{"compound": "In3TePS", "space_group": "P3m1", "method": "SevenNet-l3i5 (machine-learned potential)", "elastic modulus C44 [GPa]": 25.36, "Hill-averaged Poisson ratio": 0.316, "polycrystalline longitudinal sound velocity [km s⁻¹]": 3.732, "transverse elastic wave velocity in the polycrystal [km s⁻¹]": 1.938, "Debye characteristic temperature from elastic data [K]": 222.7}
{"compound": "TiAs2S6", "space_group": "R3", "method": "PET-OMAD-S+D3(BJ) (machine-learned potential)", "elastic modulus C44 [GPa]": 13.27, "largest normal-mode wavenumber at the simulation cell's Brillouin-zone center [cm^-1]": 410.3, "Hill-averaged Poisson ratio": 0.125}
{"compound": "Pt6MoMg", "space_group": "P4/mmm", "method": "EAM (force field)", "elastic modulus C44 [GPa]": 54.95, "Hill-averaged Poisson ratio": 0.401, "polycrystalline longitudinal sound velocity [km s⁻¹]": 3.871, "transverse elastic wave velocity in the polycrystal [km s⁻¹]": 1.571, "Debye characteristic temperature from elastic data [K]": 212.3}
{"compound": "ordered Sn0.7Si0.3", "space_group": "R3m", "method": "r²SCAN", "elastic modulus C44 [GPa]": 28.58, "Hill-averaged Poisson ratio": 0.249, "Vickers hardness (empirical model) [GPa]": 4.776, "polycrystalline longitudinal sound velocity [km s⁻¹]": 4.345, "transverse elastic wave velocity in the polycrystal [km s⁻¹]": 2.513, "Debye characteristic temperature from elastic data [K]": 266.3}
{"compound": "Al3Ru4Ta", "space_group": "P4/mmm", "method": "PET-OMat-S (machine-learned potential)", "elastic modulus C44 [GPa]": 108.2, "Hill-averaged Poisson ratio": 0.286, "polycrystalline longitudinal sound velocity [km s⁻¹]": 6.074, "transverse elastic wave velocity in the polycrystal [km s⁻¹]": 3.324, "Debye characteristic temperature from elastic data [K]": 455.9}
{"compound": "VTa2N3", "space_group": "P-62c", "method": "PET-OMat-S (machine-learned potential)", "elastic modulus C44 [GPa]": 168.1, "Hill-averaged Poisson ratio": 0.278, "polycrystalline longitudinal sound velocity [km s⁻¹]": 6.646, "transverse elastic wave velocity in the polycrystal [km s⁻¹]": 3.688, "Debye characteristic temperature from elastic data [K]": 552.2}
{"compound": "WNb2Si2", "space_group": "P4/mbm", "method": "PET-MAD-S 1.6 (machine-learned potential)", "elastic modulus C44 [GPa]": 116.2, "Hill-averaged Poisson ratio": 0.267, "polycrystalline longitudinal sound velocity [km s⁻¹]": 6.034, "transverse elastic wave velocity in the polycrystal [km s⁻¹]": 3.404, "Debye characteristic temperature from elastic data [K]": 454.9}
{"compound": "ordered Mg0.5Zn1.5Ag", "space_group": "P6/mmm", "method": "PET-OMAD-S (machine-learned potential)", "elastic modulus C44 [GPa]": 33.13, "Hill-averaged Poisson ratio": 0.305, "polycrystalline longitudinal sound velocity [km s⁻¹]": 4.326, "transverse elastic wave velocity in the polycrystal [km s⁻¹]": 2.289, "Debye characteristic temperature from elastic data [K]": 298.3}
{"compound": "MoVC2", "space_group": "R3m", "method": "SevenNet-0 (machine-learned potential)", "elastic modulus C44 [GPa]": 96.54, "Hill-averaged Poisson ratio": 0.389, "polycrystalline longitudinal sound velocity [km s⁻¹]": 7.500, "transverse elastic wave velocity in the polycrystal [km s⁻¹]": 3.196, "Debye characteristic temperature from elastic data [K]": 502.0}
{"compound": "Cd3BeS2Te2", "space_group": "R3m", "method": "PET-OMat-S (machine-learned potential)", "elastic modulus C44 [GPa]": 14.29, "Hill-averaged Poisson ratio": 0.330, "polycrystalline longitudinal sound velocity [km s⁻¹]": 3.731, "transverse elastic wave velocity in the polycrystal [km s⁻¹]": 1.880, "Debye characteristic temperature from elastic data [K]": 207.6}
{"compound": "Sn2Ca", "space_group": "P-3m1", "method": "r²SCAN", "elastic modulus C44 [GPa]": 26.17, "Hill-averaged Poisson ratio": 0.277, "polycrystalline longitudinal sound velocity [km s⁻¹]": 3.707, "transverse elastic wave velocity in the polycrystal [km s⁻¹]": 2.060, "Debye characteristic temperature from elastic data [K]": 218.8}
{"compound": "Zr4C2SbP", "space_group": "P-6m2", "method": "PET-OMat-S (machine-learned potential)", "elastic modulus C44 [GPa]": 101.8, "Hill-averaged Poisson ratio": 0.265, "polycrystalline longitudinal sound velocity [km s⁻¹]": 6.213, "transverse elastic wave velocity in the polycrystal [km s⁻¹]": 3.511, "Debye characteristic temperature from elastic data [K]": 452.9}